Calculated properties

We ran HSE06-D3(BJ)//r2SCAN+rVV10 on the reaction Sr(OCH3)2* → Sr vacancy + Sr(OCH3)2(g) at a top Sr atom (originally bonded to 7 F) on SrF2(111) (1.29 nm² cell) (remark: not checked against measurements) and found that its ΔE_des of the etch product is 6.42 eV. When the reaction Ga(PMe3)* + 3 F* → Ga vacancy + GaF3(PMe3)(g) at a top Ga atom (originally bonded to 5 F) on amorphous form of GaF₃ (surface area of 1.39 nm² per cell) is calculated with rev-vdW-DF2//r2SCAN+rVV10 (remark: not checked against measurements; a state may be metastable; one site of one small amorphous model), the ΔE_des of the etch product is 2.58 eV. When the reaction MgCl2(NMe3)2* + 2 H* (on O) → Mg vacancy holding 2 H + MgCl2(NMe3)2(g) at a top Mg atom (originally bonded to 5 O) on bare MgO(100) (1.41 nm² cell) is calculated with ωB97M-V//r2SCAN+rVV10 (remark: not checked against measurements; a state may be metastable), the ΔE_des of the etch product is 1.98 eV. We ran RPBE//r2SCAN+rVV10 on the reaction FeBr* + 2 F* → Fe vacancy + FeF2Br(g) at a top Fe atom (originally bonded to 5 F) on 5-coordinated surface site of FeF₃ (01-12) (surface area of 1.33 nm² per cell) (remark: not checked against measurements; a state may be metastable) and found that its ΔE_des of the etch product is 2.03 eV. We ran ωB97M-V//r2SCAN+rVV10 on the reaction Ti(NH3)2* + 4 F* → Ti vacancy + TiF4(NH3)2(g) at a top Ti atom (originally bonded to 4 O and 2 F) on fluorinated anatase TiO₂(101) surface bearing 10.3 F per nm² (surface area of 1.16 nm² per cell) (remark: not checked against measurements; a state may be metastable) and found that its ΔE_des of the etch product is 3.48 eV. We ran rev-vdW-DF2//r2SCAN+rVV10 on the reaction HfH* + 3 F* → Hf vacancy + HfHF3(g) at a top Hf atom (originally bonded to 6 F) on HfF4(-111) (1.78 nm² cell) (remark: not checked against measurements) and found that its ΔE_des of the etch product is 2.49 eV. We ran RPBE//r2SCAN+rVV10 on the reaction Zr(PEt3)2* + 4 F* → ZrF4(PEt3)2(g) at the added Zr atom (originally bonded to 6 F) on (100) surface of β-ZrF₄ with one ZrF₄ unit added (surface area of 1.54 nm² per cell) (remark: not checked against measurements; a state may be metastable; crowded by its periodic images) and found that its ΔE_des of the etch product is -0.17 eV. We ran HSE06-D3(BJ)//r2SCAN+rVV10 on the reaction Mg(OH)2* → Mg vacancy + Mg(OH)2(g) at a top Mg atom (originally bonded to 5 Cl) on MgCl2(10-14) (1.56 nm² cell) (remark: not checked against measurements) and found that its ΔE_des of the etch product is 4.92 eV. We ran r2SCAN+rVV10 on the reaction ZnCl* + F* → Zn vacancy + ZnFCl(g) at a top Zn atom (originally bonded to 5 F) on ZnF₂(101) slab (surface area of 1.32 nm² per cell) (remark: not checked against measurements) and found that its ΔE_des of the etch product is 3.46 eV. We ran HSE06-D3(BJ)//r2SCAN+rVV10 on the reaction ZrH2* + 2 F* → Zr vacancy + ZrH2F2(g) at a top Zr atom (originally bonded to 6 F; already out on the surface, 6.4 Å from its lattice site) on F-covered monoclinic ZrO₂(-111), 18.0 F atoms/nm² (for a reconstructed variant of the surface, lateral cell area 1.33 nm²) (remark: not checked against measurements; includes a rearrangement of the surface; the surface has many rebuilt forms, and lower ones may exist; the surface is metastable, as it has a lower form) and found that its ΔE_des of the etch product is 3.06 eV. We ran RPBE//r2SCAN+rVV10 on the reaction CuCl(py)2* + H* (on O) → Cu vacancy holding 1 H + CuCl(py)2(g) (py = pyridine) at a top Cu atom (originally bonded to 1 O) on clean Cu₂O(111) (surface area of 1.24 nm² per cell) (remark: not checked against measurements; another spin state is close in energy; crowded by its periodic images; its electronic state is in doubt) and found that its ΔE_des of the etch product is 0.63 eV. We ran RPBE//r2SCAN+rVV10 on the reaction Co(acac)2* → Co vacancy + Co(acac)2(g) at a top Co atom (originally bonded to 5 F) on CoF2(110) (1.25 nm² cell) (remark: not checked against measurements; another spin state is close in energy; crowded by its periodic images; its electronic state is in doubt) and found that its ΔE_des of the etch product is -1.29 eV.